Ge₂InSb₃Se₈ in C222 by PET-OMat-S (machine-learned potential) -> E_f -0.19 eV atom⁻¹
PbGe₇ in Amm2 by rev-vdW-DF2 -> E_f 0.12 eV atom⁻¹
AgSc2S4 in I4/mmm by PET-OMat-S (machine-learned potential) -> E_f -0.75 eV atom⁻¹
Ti4CN3 in Pm-3m by PET-OMat-S (machine-learned potential) -> E_f -1.58 eV atom⁻¹
In₃GaSe₄ in P3m1 by PBE+D3(BJ) -> E_f -0.48 eV atom⁻¹
LiBSiSe₄ in I4̄ by LDA (remark: doubtful: it includes the strain energy of another functional's geometry) -> E_f -0.49 eV atom⁻¹
Al₄Ga₃P₅As₂ in R3m by r2SCAN (remark: doubtful: it includes the strain energy of another functional's geometry) -> E_f -0.62 eV atom⁻¹
Nb₂S₂SeTe in P3m1, P3m1 order with 27% unlike pairs by MACE-MPA-0 (machine-learned potential) (remark: doubtful: it includes the strain energy of another functional's geometry) -> E_f -0.80 eV atom⁻¹